Computed values

Compound & Space group & Theory & Result & experimental value \\
\hline
rhombohedral Ba$_{4}$HfTi$_{3}$O$_{12}$ (barium hafnium titanium oxide) & R3m, #160 & r²SCANh & formation enthalpy -3.48 eV per atom & - \\
rhombohedral dipotassium monoxide (K$_{2}$O) & R-3m, #166 & vdW-DF3-opt2 & mass density 2.24 g cm⁻³; formation energy with respect to competing phases 62 meV atom⁻¹ & K2O (cubic, Fm-3m): density 2.32 g/cm³ (293 K, listed as specific gravity) \\